S at the Σ5 (210)[001] symmetric tilt grain boundary in fcc Rh, interstitial, 6.19 solute atoms per nm²
functional: DFT (r2SCAN)
remark: the solute changed the boundary's structure
minimum S-Rh internuclear distance: 2.23 Å
Bader charge on the sulfur solute: -0.34 e
solute-induced expansion normal to the boundary (relative to the clean boundary): 1.13 Å

interstitial H near the interface of fully strained Si0.75Ge0.25 on Si(001), 4.1 Å into the Si0.75Ge0.25 from interface 1, bonded to 1 Ge + 1 Si at charge +1, bonded to 1 Si at charge -1
functional: HISS
remark: one site in one model; the same calculation in HSE06 missed its lab check
ε(+1/-1) − E_VBM, Si0.75Ge0.25: 0.71 eV

wurtzite ZnO in P63mc, Y on Zn's site, charge +1, no free-carrier scattering, averaged over directions
functional: HSE06 (partly with r2SCAN force constants) + T-matrix and Boltzmann transport
remark: the same calculation in r2SCAN missed its lab check on dopants that give free carriers; the defect's scattering is probably a little low
threshold defect concentration (10% decrease in lattice thermal conductivity κ_lat, 300 K): 1.2e+19 per cm³
threshold defect concentration (50% decrease in lattice thermal conductivity κ_lat, 300 K): 2.7e+20 per cm³

InGaZnO4 in P2/m, F on O's site next to Li on Zn's site, Ga and Zn ordered in rows, charge 0, on the O site with 1 Zn at 1.98 Å and 3 In at 2.15 to 2.17 Å, atom: Li with 4 O at 1.94 to 2.18 Å and 1 F at 2.10 Å, part of the defect
functional: HSE06 ΔSCF on r2SCAN geometries
remark: such values missed their lab check, which had only other elements
Li 1s core-level binding energy shift relative to substitutional Li on the Zn site in charge state -1: 0.60 eV

N substituting for O at the 180° domain wall on (100) in ferroelectric orthorhombic (Pca2_1) ZrO2, with the tetragonal pattern reversed and the polar layers in register, charge -1, defect at (0.25, 0.75, 0.25) of the non-polar parent's cell, 3-fold O site, one defect per 51 Å² of wall
functional: HSE06 on r2SCAN+rVV10 geometries
remark: not checked against measurements; uncorrected for its images' field, which can attract the wall
defect energy offset between the two domains, magnitude: 0.000 eV

bare tetragonal W2N(001), of the β-Mo2N type, reaction RuO4 → RuO3* + O*, 1.46 nm² cell
functional: r2SCAN+rVV10
remark: this method missed its lab check on barriers; a higher saddle may lie on the way; other bonds change too; the saddle may be that of another motion; the slab has a lower form
activation energy E_a referenced to the adsorbed state: 1.06 eV
apparent activation energy relative to the separated reactants: -10.40 eV

Pt2Mo-type VNi2 in Immm, r2SCAN structure, axes a < b < c
functional: DFT (PBEsol)
ballistic-limit conductance per cross-sectional area, current crossing the (111) plane: 1.34 ×10¹⁵ S/m²

atomic F adlayer on W(110), 1.14 nm² cell
functional: r2SCAN+rVV10//rev-vdW-DF2
mean energy of formation per adsorbate from F2(g) at 16.7 per nm²: -4.06 eV
mean energy of formation per adsorbate from F2(g) at 17.6 per nm²: -4.02 eV
mean energy of formation per adsorbate from F2(g) at 19.3 per nm²: -3.78 eV